Relaxed structures from a DFT study of a regular Al-O bond near the interface of Al2O3 on GaN(0001)

They can include metastable forms and reference structures, such as a clean host or a free molecule. Learned potentials proposed many of the starting structures, and made any amorphous part.

A reaction's end (Al52FGa75H5N75O79), relaxed in r2SCAN:
287
Lattice="11.4785 0 0 -0.4415 11.47 0 -0.3313 -0.3754 23.6772" pbc="T T T"
N 5.588 3.22 0.014
N 8.723 2.419 0.142
N 2.519 3.987 0.068
N 7.84 5.433 0.077
N 0.744 9.972 0.134
N 6.52 0.144 0.24
N 10.94 4.723 0.153
N 4.728 6.261 0.186
N 6.939 8.528 0.159
N 3.869 9.354 0.168
N 0.322 1.656 0.267
N 1.657 7.013 0.274
N 9.156 10.852 0.271
N 9.995 7.713 0.391
Ga 5.15 1.463 0.692
Ga 2.145 2.185 0.712
Ga 7.336 3.689 0.723
Ga 2.504 10.594 0.738
Ga 8.296 0.678 0.85
Ga 10.45 2.961 0.821
Ga 4.303 4.451 0.759
Ga 1.21 5.191 0.825
Ga 6.549 6.717 0.782
Ga 3.454 7.561 0.824
Ga 5.642 9.799 0.827
Ga 10.942 11.288 0.84
Ga 9.542 5.901 0.878
Ga 0.292 8.259 0.912
Ga 8.668 9.055 0.89
N 5.164 1.41 2.675
N 2.099 2.177 2.684
N 7.377 3.69 2.714
N 4.288 4.468 2.724
N 6.516 6.756 2.745
N 2.515 10.598 2.707
N 8.271 0.654 2.784
N 10.48 2.936 2.763
N 1.208 5.226 2.765
N 9.588 5.958 2.813
N 3.412 7.541 2.762
N 0.327 8.279 2.826
N 8.702 9.061 2.82
N 5.623 9.825 2.764
N 10.933 11.339 2.777
Ga 5.616 3.186 3.347
Ga 6.491 0.153 3.373
Ga 3.412 0.905 3.352
Ga 0.34 1.663 3.378
Ga 8.704 2.442 3.397
Ga 2.536 3.946 3.378
Ga 10.928 4.708 3.427
Ga 7.81 5.46 3.396
Ga 4.744 6.252 3.364
Ga 1.658 7.003 3.42
Ga 10.022 7.761 3.417
Ga 6.934 8.541 3.413
Ga 3.846 9.335 3.378
Ga 0.777 10.074 3.418
Ga 9.156 10.85 3.42
N 6.5 0.155 5.324
N 3.406 0.907 5.31
N 0.332 1.664 5.334
N 5.624 3.196 5.307
N 2.525 3.956 5.334
N 7.824 5.487 5.342
N 4.741 6.267 5.318
N 3.848 9.333 5.329
N 8.719 2.438 5.351
N 10.927 4.719 5.372
N 1.648 7.011 5.361
N 10.036 7.777 5.364
N 6.945 8.564 5.357
N 0.767 10.074 5.359
N 9.162 10.852 5.365
Ga 4.301 4.476 5.934
Ga 8.266 0.65 5.982
Ga 5.168 1.419 5.955
Ga 2.089 2.172 5.983
Ga 10.49 2.931 5.995
Ga 7.385 3.707 5.972
Ga 1.21 5.231 6.005
Ga 9.589 5.994 5.986
Ga 6.511 6.773 5.963
Ga 3.416 7.544 5.959
Ga 0.323 8.29 5.997
Ga 8.722 9.064 5.992
Ga 5.615 9.846 5.971
Ga 2.526 10.601 5.983
Ga 10.93 11.355 5.999
N 8.271 0.646 7.934
N 5.159 1.429 7.9
N 2.082 2.176 7.942
N 7.397 3.717 7.922
N 4.305 4.493 7.876
N 9.589 5.999 7.933
N 6.527 6.798 7.905
N 3.411 7.556 7.903
N 0.328 8.289 7.949
N 8.745 9.069 7.939
N 5.615 9.866 7.919
N 2.516 10.606 7.929
N -0.095 -0.122 7.951
N 10.5 2.93 7.951
N 1.202 5.24 7.97
Ga 5.617 3.209 8.514
Ga 2.56 3.961 8.534
Ga 4.754 6.287 8.488
Ga 6.959 8.599 8.531
Ga 3.848 9.343 8.546
Ga 6.489 0.188 8.578
Ga 3.412 0.906 8.582
Ga 0.328 1.643 8.62
Ga 8.722 2.428 8.554
Ga 10.889 4.728 8.586
Ga 7.825 5.511 8.57
Ga 1.664 7.039 8.579
Ga 10.047 7.768 8.595
Ga 0.772 10.061 8.614
Ga 9.175 10.857 8.59
N 5.616 3.233 10.444
N 4.77 6.318 10.403
N 6.458 0.255 10.533
N 3.389 0.904 10.537
N 8.731 2.436 10.491
N 2.595 3.966 10.487
N 7.8 5.522 10.534
N 10.052 7.742 10.546
N 6.969 8.657 10.462
N 3.839 9.361 10.483
N 9.198 10.873 10.534
N 0.323 1.614 10.605
N 10.866 4.733 10.559
N 1.688 7.021 10.56
N 0.785 10.006 10.574
Ga 7.383 3.705 11.043
Ga 4.369 4.556 11.049
Ga 1.218 5.206 10.988
Ga 2.1 2.196 11.14
Ga 10.471 2.916 11.134
Ga 6.494 6.857 11.087
Ga 3.48 7.576 11.095
Ga 8.755 9.097 11.105
Ga 5.613 9.917 11.072
Ga 8.264 0.655 11.194
Ga 5.103 1.524 11.199
Ga 0.324 8.226 11.248
Ga 2.522 10.589 11.204
Ga 9.526 6.011 11.284
Ga -0.526 11.255 11.297
H 8.3 0.586 12.726
O 1.134 5.023 12.821
O 6.58 7.381 12.85
O 7.323 3.339 12.866
O 4.861 4.834 12.856
O 3.893 7.497 12.892
O 9.059 8.964 12.932
O 5.312 10.01 12.88
O 4.655 2.055 12.992
O 1.846 2.418 12.961
O 10.43 3.007 13.075
O 9.048 6.139 13.142
O 0.217 7.845 13.146
O -0.254 10.695 13.089
O 2.547 10.812 13.08
Al 5.638 3.383 13.733
Al 0.585 3.557 13.741
Al 8.136 7.666 13.682
Al 5.29 8.395 13.802
Al 8.766 2.927 13.867
Al 4.06 6.04 13.915
Al 0.863 6.383 13.909
Al 4.14 10.909 13.968
Al 10.561 9.196 14.075
Al 3.015 2.385 14.329
Al 1.134 11.107 14.295
O 8.683 1.363 14.736
O 2.447 6.218 14.732
O -0.246 5.282 14.84
O 4.137 3.752 14.92
Al 9.385 5.766 14.924
O 6.955 8.636 14.856
O 5.591 0.495 14.966
O 4.257 9.428 14.968
O 3.147 0.741 15.146
O 0.474 0.79 15.149
O 8.966 4.059 15.148
O 5.069 6.859 15.093
O 9.624 7.667 15.113
O 6.641 3.012 15.225
O 1.492 3.146 15.243
O 0.704 9.58 15.219
O 9.465 10.291 15.213
Al 10.197 0.55 15.343
Al 7.061 1.203 15.567
O 7.55 5.996 15.655
Al 7.981 9.659 15.908
Al 6.493 7.347 16.143
Al 7.466 4.266 16.253
Al 4.55 0.885 16.471
Al 0.717 2.097 16.526
Al 2.493 6.573 16.453
O 7.278 11.11 16.526
Al -0.077 5.221 16.635
O 10.396 1.624 16.733
Al 4.337 4.063 16.654
Al 4.117 9.203 16.657
O 0.771 6.757 16.791
Al 0.947 8.903 16.836
O 9.769 5.846 16.928
O 2.665 8.262 16.859
Al 9.56 7.619 17.076
O 7.944 8.331 17.102
O 6.193 1.463 17.191
O 3.89 2.454 17.191
O 5.917 4.62 17.314
O 0.205 3.708 17.45
O 3.19 5.271 17.398
O 5.337 8.091 17.377
O 10.726 8.909 17.435
O 4.046 10.786 17.432
O 8.508 3.843 17.737
Al 7.171 0.361 18.043
O 1.613 1.493 17.959
Al 9.54 2.467 17.977
O 1.502 9.86 18.441
O 8.55 1.161 18.683
Al 9.061 5.346 18.697
Al 3.404 2.401 18.889
Al 1.62 0.102 18.993
O 9.629 7.145 18.984
Al 5.885 4.694 19.13
Al 5.051 7.734 19.092
Al 10.37 9.48 19.057
O -0.12 -0.297 19.199
O 5.981 10.786 19.24
Al 0.359 3.516 19.326
Al 4.166 10.711 19.333
O 3.589 0.697 19.435
O 10.586 2.264 19.423
O 2.193 3.708 19.375
O 10.729 4.968 19.415
Al 2.903 5.394 19.381
O 4.629 6.057 19.407
O 1.619 6.725 19.476
O 3.722 8.878 19.477
O 8.785 10.153 19.486
O 4.854 3.332 19.625
Al 9.892 0.577 19.698
O 7.52 5.161 19.707
Al 1.884 8.545 19.662
Al -0.285 6.686 19.846
Al 7.179 9.687 19.895
O 6.498 8.115 19.953
O 0.014 8.543 20.114
O 1.74 0.477 20.832
H 0.898 0.385 21.294
O 6.718 2.139 21.345
O 0.544 3.611 21.295
O 2.997 5.218 21.311
O 3.983 10.708 21.314
O 9.221 0.662 21.376
O 1.921 8.928 21.459
O 3.519 2.4 21.575
Al 5.256 3.013 21.55
O 8.953 3.825 21.595
O 5.753 4.804 21.577
O 10.736 6.244 21.583
Al 3.31 0.619 21.688
Al 7.55 5.057 21.657
O 4.768 7.691 21.735
O 7.254 9.763 21.66
Al 2.243 3.675 21.842
O 7.894 6.822 21.761
F -0.604 10.956 21.832
Al 8.315 2.117 21.936
Al 10.603 4.445 21.946
Al 6.6 8.083 21.897
O 9.839 8.929 21.854
Al 0.174 9.321 21.922
Al 4.442 5.941 22.007
Al 3.612 9.084 21.986
Al 8.859 10.441 22.101
Al 9.49 7.298 22.259
H 6.242 -0.264 22.897
H -0.086 1.271 22.931
H 1.301 6.64 22.932
N 3.065 0.497 23.629

A reaction's end (Al52FGa75H5N75O79), relaxed in r2SCAN:
287
Lattice="11.4785 0 0 -0.4415 11.47 0 -0.3313 -0.3754 23.6772" pbc="T T T"
N 5.566 3.222 0.006
N 0.795 10.052 0.046
N 8.707 2.423 0.146
N 2.513 3.999 0.068
N 10.932 4.73 0.145
N 7.834 5.424 0.095
N 6.526 0.15 0.249
N 0.328 1.665 0.212
N 4.73 6.267 0.183
N 1.666 7.033 0.247
N 6.955 8.536 0.154
N 3.899 9.357 0.179
N 9.152 10.849 0.256
N 10 7.726 0.409
Ga 5.153 1.466 0.692
Ga 2.151 2.185 0.694
Ga 7.318 3.688 0.731
Ga 10.452 2.958 0.793
Ga 4.296 4.459 0.76
Ga 1.204 5.213 0.808
Ga 6.552 6.725 0.778
Ga 3.46 7.568 0.823
Ga 0.318 8.315 0.821
Ga 5.665 9.806 0.838
Ga 2.548 10.613 0.761
Ga 10.949 11.309 0.793
Ga 8.297 0.68 0.855
Ga 9.54 5.893 0.897
Ga 8.67 9.067 0.897
N 5.172 1.417 2.68
N 2.103 2.183 2.671
N 10.486 2.939 2.742
N 7.376 3.694 2.72
N 4.291 4.474 2.724
N 6.519 6.765 2.744
N 2.529 10.604 2.715
N 10.941 11.346 2.742
N 8.279 0.659 2.786
N 1.209 5.24 2.75
N 9.592 5.963 2.82
N 3.418 7.548 2.759
N 0.339 8.306 2.764
N 8.709 9.069 2.822
N 5.635 9.831 2.773
Ga 6.498 0.161 3.377
Ga 3.418 0.918 3.35
Ga 0.345 1.667 3.361
Ga 8.711 2.449 3.392
Ga 5.617 3.191 3.352
Ga 2.535 3.957 3.366
Ga 10.935 4.709 3.418
Ga 7.81 5.466 3.396
Ga 4.748 6.258 3.362
Ga 1.655 7.023 3.396
Ga 10.044 7.775 3.392
Ga 6.944 8.545 3.418
Ga 3.857 9.338 3.381
Ga 0.78 10.085 3.4
Ga 9.169 10.858 3.412
N 6.507 0.161 5.327
N 3.411 0.915 5.309
N 0.337 1.668 5.322
N 8.727 2.444 5.346
N 5.628 3.202 5.311
N 2.528 3.963 5.326
N 7.829 5.493 5.341
N 4.746 6.272 5.317
N 1.65 7.021 5.344
N 10.049 7.784 5.347
N 3.856 9.338 5.33
N 0.772 10.081 5.345
N 10.933 4.722 5.364
N 6.953 8.568 5.36
N 9.172 10.859 5.358
Ga 4.304 4.482 5.932
Ga 8.275 0.656 5.978
Ga 5.174 1.424 5.956
Ga 2.092 2.179 5.977
Ga 10.497 2.935 5.989
Ga 7.392 3.712 5.971
Ga 1.214 5.241 5.995
Ga 9.598 6.002 5.975
Ga 6.515 6.778 5.964
Ga 3.418 7.548 5.953
Ga 0.33 8.298 5.991
Ga 8.734 9.069 5.984
Ga 5.623 9.851 5.971
Ga 2.53 10.607 5.976
Ga 10.938 11.361 5.994
N -0.088 -0.118 7.948
N 8.279 0.65 7.932
N 5.164 1.432 7.901
N 2.087 2.18 7.938
N 10.507 2.933 7.947
N 7.404 3.72 7.922
N 4.309 4.497 7.875
N 9.596 6.003 7.925
N 6.532 6.801 7.906
N 3.415 7.559 7.899
N 0.335 8.294 7.944
N 8.753 9.073 7.934
N 5.622 9.87 7.919
N 2.52 10.61 7.924
N 1.207 5.245 7.963
Ga 5.623 3.213 8.512
Ga 2.564 3.965 8.531
Ga 4.759 6.29 8.488
Ga 6.966 8.603 8.53
Ga 3.853 9.347 8.541
Ga 6.497 0.191 8.575
Ga 3.415 0.909 8.579
Ga 0.334 1.647 8.62
Ga 8.729 2.431 8.553
Ga 10.894 4.732 8.581
Ga 7.832 5.515 8.568
Ga 1.669 7.042 8.576
Ga 10.053 7.771 8.591
Ga 0.777 10.065 8.613
Ga 9.183 10.861 8.588
N 5.622 3.235 10.443
N 4.775 6.319 10.405
N 6.466 0.256 10.53
N 3.393 0.905 10.535
N 8.739 2.438 10.491
N 2.6 3.967 10.486
N 7.807 5.524 10.533
N 10.056 7.743 10.542
N 6.976 8.661 10.462
N 3.845 9.366 10.478
N 9.206 10.876 10.534
N 0.328 1.616 10.607
N 10.871 4.735 10.556
N 1.694 7.021 10.558
N 0.789 10.007 10.576
Ga 7.39 3.707 11.042
Ga 4.374 4.556 11.049
Ga 1.223 5.205 10.988
Ga 2.106 2.197 11.144
Ga 10.478 2.918 11.139
Ga 6.501 6.861 11.086
Ga 3.486 7.582 11.088
Ga 8.762 9.101 11.104
Ga 5.618 9.921 11.073
Ga 8.27 0.658 11.195
Ga 5.11 1.523 11.193
Ga 0.329 8.225 11.245
Ga 2.527 10.59 11.204
Ga 9.532 6.013 11.285
Ga -0.519 11.257 11.304
H 8.303 0.587 12.727
O 1.136 5.014 12.821
O 7.329 3.337 12.864
O 4.855 4.825 12.864
O 6.586 7.384 12.851
O 3.906 7.517 12.886
O 9.068 8.967 12.932
O 5.314 10.021 12.882
O 4.665 2.037 12.986
O 1.849 2.413 12.968
O 10.439 3.005 13.082
O 9.056 6.138 13.147
O 0.219 7.837 13.141
O -0.249 10.704 13.103
O 2.55 10.798 13.081
Al 5.64 3.367 13.734
Al 8.148 7.667 13.68
Al 0.592 3.554 13.758
Al 5.3 8.413 13.806
Al 8.771 2.931 13.873
Al 4.076 6.061 13.896
Al 0.87 6.377 13.905
Al 4.14 10.922 13.975
Al 10.568 9.19 14.081
Al 3.017 2.364 14.333
Al 1.147 11.08 14.308
O 8.711 1.366 14.745
O 2.465 6.21 14.712
O -0.229 5.273 14.845
O 4.15 3.704 14.931
Al 9.395 5.77 14.936
O 6.964 8.639 14.852
O 5.608 0.5 14.966
O 4.273 9.445 14.986
O 3.171 0.716 15.138
O 5.071 6.864 15.091
O 9.617 7.666 15.116
O 0.517 0.749 15.216
O 6.663 3.007 15.215
O 8.969 4.068 15.151
O 0.712 9.54 15.213
O 9.48 10.294 15.222
O 1.5 3.116 15.26
Al 10.227 0.552 15.359
Al 7.08 1.203 15.56
O 7.551 5.997 15.685
Al 7.992 9.662 15.903
Al 6.497 7.356 16.139
Al 7.462 4.264 16.257
Al 2.534 6.575 16.428
Al 4.567 0.886 16.469
O 7.284 11.112 16.515
Al 0.749 2.083 16.581
Al -0.055 5.232 16.64
O 10.424 1.643 16.74
Al 4.325 4.034 16.663
O 0.798 6.78 16.75
Al 4.129 9.224 16.68
Al 0.949 8.827 16.818
O 9.791 5.849 16.933
O 2.691 8.259 16.862
Al 9.54 7.612 17.111
O 7.941 8.346 17.108
O 6.203 1.472 17.185
O 3.87 2.425 17.201
O 5.902 4.584 17.321
O 3.18 5.261 17.391
O 5.352 8.094 17.368
O 10.727 8.888 17.426
O 0.236 3.721 17.462
O 4.027 10.81 17.46
O 8.51 3.848 17.731
Al 7.182 0.368 18.03
Al 9.537 2.471 17.971
O 1.641 1.498 18.084
O 1.437 9.792 18.468
O 8.561 1.16 18.667
Al 9.05 5.333 18.712
Al 3.312 2.373 18.88
O 9.613 7.127 18.999
Al 10.457 9.616 18.98
O -0.112 -0.182 19.149
Al 1.659 0.047 19.127
Al 5.85 4.659 19.137
Al 5.093 7.725 19.083
O 5.999 10.786 19.213
Al 0.343 3.535 19.336
O 10.552 2.31 19.436
O 2.164 3.734 19.381
O 10.72 4.977 19.433
Al 2.884 5.399 19.381
O 4.614 6.058 19.398
O 3.761 8.878 19.423
Al 4.193 10.711 19.367
O 3.525 0.668 19.524
O 1.56 6.743 19.461
O 8.83 10.169 19.495
O 4.786 3.31 19.627
Al 9.893 0.624 19.73
O 7.49 5.126 19.703
Al 1.958 8.512 19.655
Al -0.318 6.703 19.877
O 6.546 8.112 19.93
Al 7.207 9.698 19.878
O -0.084 8.669 20.241
O 1.785 -0.203 21.011
H 10.129 8.773 21.032
O 6.668 2.155 21.338
O 0.524 3.603 21.302
O 2.979 5.221 21.308
O 4.062 10.669 21.324
O 9.131 0.703 21.359
O 2.052 8.735 21.444
Al 5.181 2.982 21.539
O 3.418 2.335 21.56
O 8.923 3.817 21.598
O 5.707 4.766 21.566
Al 7.497 5.005 21.648
O 10.691 6.232 21.592
O 7.144 9.832 21.644
Al 3.275 0.52 21.667
O 4.813 7.666 21.717
O 9.452 8.803 21.747
Al 2.217 3.675 21.847
O 7.818 6.748 21.781
Al 0.62 9.821 21.811
F 10.587 10.823 21.77
Al 8.257 2.131 21.943
Al 10.577 4.429 21.938
Al 6.616 8.095 21.881
Al 4.435 5.933 22.007
Al 3.692 9.051 22.002
Al 8.776 10.487 22.084
Al 9.41 7.183 22.317
H 6.244 -0.274 22.905
H -0.042 1.259 22.87
H 1.337 6.677 22.904
N 3.089 0.497 23.64

A reaction's end (Al52FGa75H5N75O79), relaxed in r2SCAN:
287
Lattice="11.4785 0 0 -0.4415 11.47 0 -0.3313 -0.3754 23.6772" pbc="T T T"
N 7.854 5.496 0.04
N 0.793 10.062 0.035
N 8.735 2.457 0.105
N 2.508 3.99 0.064
N 10.942 4.787 0.149
N 6.536 0.17 0.231
N 0.32 1.674 0.25
N 4.742 6.257 0.171
N 6.959 8.558 0.154
N 3.905 9.356 0.193
N 1.677 7.047 0.258
N 10.031 7.832 0.299
N 9.155 10.888 0.287
Ga 5.15 1.479 0.665
Ga 2.151 2.182 0.704
Ga 7.344 3.736 0.673
Ga 4.3 4.457 0.743
Ga 2.542 10.616 0.74
Ga 10.464 3.002 0.788
Ga 1.224 5.231 0.808
Ga 9.559 6.006 0.821
Ga 6.548 6.751 0.773
Ga 3.474 7.566 0.821
Ga 0.335 8.34 0.842
Ga 5.663 9.828 0.831
Ga 10.969 11.319 0.811
Ga 8.296 0.732 0.851
Ga 8.675 9.087 0.895
N 5.179 1.438 2.659
N 2.111 2.197 2.678
N 10.493 2.971 2.736
N 7.39 3.726 2.675
N 4.299 4.485 2.709
N 1.224 5.256 2.749
N 6.525 6.785 2.733
N 2.535 10.617 2.707
N 8.284 0.691 2.778
N 9.604 6.014 2.765
N 3.431 7.558 2.758
N 0.348 8.322 2.775
N 8.717 9.09 2.815
N 5.644 9.853 2.766
N 10.951 11.363 2.752
Ga 3.428 0.931 3.344
Ga 5.633 3.211 3.33
Ga 6.503 0.184 3.367
Ga 0.35 1.692 3.36
Ga 8.718 2.483 3.378
Ga 2.545 3.969 3.365
Ga 10.937 4.747 3.395
Ga 7.831 5.495 3.366
Ga 4.757 6.267 3.357
Ga 1.669 7.036 3.398
Ga 10.052 7.802 3.399
Ga 6.95 8.565 3.41
Ga 3.864 9.353 3.372
Ga 0.794 10.104 3.408
Ga 9.174 10.883 3.405
N 6.514 0.179 5.317
N 3.42 0.93 5.304
N 0.343 1.688 5.32
N 8.734 2.466 5.332
N 5.638 3.22 5.293
N 2.536 3.978 5.324
N 10.938 4.745 5.347
N 7.842 5.511 5.317
N 4.754 6.284 5.312
N 1.659 7.036 5.345
N 10.057 7.803 5.347
N 3.862 9.351 5.324
N 6.961 8.583 5.351
N 0.781 10.099 5.351
N 9.179 10.878 5.351
Ga 5.182 1.444 5.95
Ga 4.311 4.494 5.929
Ga 11.387 -0.088 5.995
Ga 8.283 0.678 5.966
Ga 2.1 2.195 5.976
Ga 10.505 2.957 5.982
Ga 7.4 3.733 5.957
Ga 1.221 5.254 5.992
Ga 9.605 6.019 5.97
Ga 6.524 6.79 5.953
Ga 3.428 7.562 5.952
Ga 0.341 8.315 5.991
Ga 8.74 9.088 5.979
Ga 5.629 9.867 5.959
Ga 2.541 10.624 5.977
N 8.289 0.667 7.918
N 5.171 1.448 7.897
N 2.093 2.195 7.938
N 10.515 2.947 7.944
N 7.41 3.736 7.908
N 4.31 4.507 7.874
N 9.602 6.017 7.92
N 6.536 6.811 7.897
N 3.422 7.569 7.901
N 0.343 8.308 7.943
N 8.761 9.088 7.928
N 5.628 9.88 7.906
N 2.529 10.626 7.925
N -0.078 -0.099 7.951
N 1.213 5.255 7.963
Ga 8.734 2.448 8.546
Ga 5.63 3.23 8.51
Ga 2.568 3.973 8.544
Ga 4.764 6.297 8.49
Ga 6.972 8.615 8.516
Ga 3.86 9.36 8.538
Ga 6.508 0.2 8.556
Ga 3.42 0.928 8.584
Ga 0.346 1.665 8.632
Ga 10.9 4.744 8.582
Ga 7.837 5.525 8.561
Ga 1.673 7.051 8.576
Ga 10.061 7.785 8.585
Ga 0.786 10.08 8.613
Ga 9.19 10.879 8.58
N 5.628 3.252 10.438
N 4.776 6.32 10.413
N 6.983 8.668 10.447
N 6.488 0.251 10.503
N 3.398 0.925 10.54
N 8.739 2.452 10.485
N 2.598 3.973 10.507
N 7.808 5.534 10.523
N 10.065 7.754 10.538
N 3.851 9.375 10.477
N 9.213 10.89 10.526
N 0.344 1.635 10.63
N 10.871 4.744 10.557
N 1.694 7.026 10.559
N 0.797 10.017 10.576
Ga 1.221 5.213 11.004
Ga 10.475 2.928 11.147
Ga 7.391 3.719 11.053
Ga 4.374 4.557 11.07
Ga 6.505 6.873 11.071
Ga 3.484 7.589 11.082
Ga 8.769 9.112 11.085
Ga 5.627 9.927 11.063
Ga 8.277 0.67 11.184
Ga 5.146 1.516 11.17
Ga 2.122 2.21 11.205
Ga 0.336 8.235 11.249
Ga 2.535 10.609 11.203
Ga 9.53 6.023 11.272
Ga -0.514 11.269 11.297
H 8.308 0.62 12.72
O 1.102 5.024 12.836
O 6.568 7.403 12.832
O 7.324 3.369 12.877
O 4.775 4.777 12.916
O 3.873 7.52 12.885
O 9.069 8.975 12.915
O 5.32 10.026 12.875
O 4.801 1.914 12.957
O 1.845 2.453 13.049
O 10.404 3.006 13.087
O 9.022 6.146 13.13
O -0.253 10.708 13.092
O 2.549 10.839 13.081
O 0.221 7.849 13.154
Al 5.61 3.304 13.745
Al 8.127 7.691 13.653
Al 0.522 3.587 13.797
Al 5.277 8.415 13.802
Al 8.738 2.914 13.891
Al 4.036 6.079 13.907
Al 0.844 6.379 13.932
Al 4.156 10.946 13.944
Al 10.564 9.2 14.065
Al 1.133 11.121 14.294
Al 2.861 2.39 14.523
O 2.434 6.188 14.749
O 8.685 1.353 14.778
O -0.288 5.242 14.828
O 6.958 8.649 14.845
Al 9.337 5.758 14.903
O 5.571 0.475 15.029
O 4.134 3.585 14.992
O 4.242 9.453 14.968
O 5.076 6.881 15.056
O 9.649 7.646 15.088
O 3.084 0.727 15.199
O 0.438 0.771 15.186
O 6.668 2.987 15.224
O 8.985 4.038 15.185
O 0.713 9.608 15.217
O 9.441 10.254 15.215
Al 10.163 0.503 15.393
O 1.373 3.134 15.371
Al 7.049 1.195 15.606
O 7.523 5.958 15.643
Al 7.949 9.669 15.937
Al 6.497 7.339 16.113
Al 7.468 4.236 16.285
Al 4.529 0.842 16.509
Al 2.434 6.488 16.496
Al 0.665 1.95 16.645
Al -0.178 5.094 16.632
O 7.289 11.13 16.586
Al 4.354 3.958 16.721
Al 4.074 9.173 16.656
O 2.607 8.21 16.822
O 10.369 1.418 16.889
O 9.717 5.874 16.948
O 0.751 6.516 16.88
Al 0.986 9.074 16.873
Al 9.616 7.657 17
O 7.963 8.296 17.07
O 6.168 1.47 17.221
O 3.82 2.362 17.269
O 5.336 8.074 17.342
O 5.932 4.526 17.361
O 3.238 5.211 17.4
O 10.772 8.932 17.426
O -0.04 3.56 17.507
O 4.002 10.76 17.472
O 8.528 3.844 17.768
Al 9.629 2.514 18.027
Al 7.177 0.418 18.101
O 1.549 1.357 18.116
O 1.564 9.824 18.444
Al 9.029 5.419 18.669
O 8.534 1.261 18.766
Al 3.282 2.304 18.952
O 9.684 7.303 19.002
Al 5.081 7.687 19.052
Al 10.276 9.296 19.122
Al 1.567 -0.072 19.217
Al 5.888 4.643 19.19
O 2.138 3.685 19.312
O 8.679 10.153 19.32
O 5.936 10.835 19.264
O -0.616 11.028 19.34
Al 0.327 3.64 19.365
O 10.676 5.045 19.357
Al 2.947 5.324 19.372
O 4.658 6.023 19.399
O 1.671 6.631 19.434
O 3.758 8.819 19.424
Al 4.123 10.656 19.375
Al 9.83 0.447 19.649
O 3.427 0.601 19.611
O 10.636 2.25 19.57
O 4.798 3.28 19.651
O 7.527 5.232 19.692
Al 1.964 8.434 19.657
Al -0.206 6.7 19.816
O 6.502 8.113 19.928
Al 7.12 9.7 19.864
O 0.138 8.506 20.085
H -0.064 1.864 20.604
O 1.32 10.915 21.063
F 0.661 1.543 21.249
O 0.556 3.954 21.243
O 6.729 2.101 21.328
O 3.081 5.117 21.283
O 4.028 10.592 21.337
O 9.314 0.635 21.388
O 3.41 2.281 21.545
Al 5.223 2.94 21.537
O 5.808 4.768 21.522
O 10.73 6.363 21.543
O 2.071 8.478 21.502
O 8.969 3.874 21.576
Al 7.594 5.136 21.646
O 7.263 9.761 21.631
Al 3.183 0.423 21.657
O 7.997 6.923 21.729
O 4.849 7.629 21.745
O 10.021 9.261 21.726
Al 2.22 3.645 21.845
Al 0.517 9.482 21.77
Al 8.339 2.143 21.896
Al 6.625 8.081 21.891
Al 10.582 4.596 21.969
Al 4.485 5.89 21.989
Al 3.667 8.974 22.013
Al 8.779 10.489 22.149
Al 9.589 7.55 22.153
H 6.236 -0.242 22.887
H -0.014 1.281 22.907
H 1.359 6.707 22.914
N 3.081 0.499 23.639
N 5.254 2.861 23.646
